DFT results

formula, space group, system, theory, electronic density of states near the Fermi level (within about 0.2 eV) [states/eV per atom], ⟨vF⟩ [10⁵ m/s]
Ta-V-Mn compound Ta2VMn, P2/m, +1% biaxial strain in the (001) plane, revPBE, 0.994, 3.698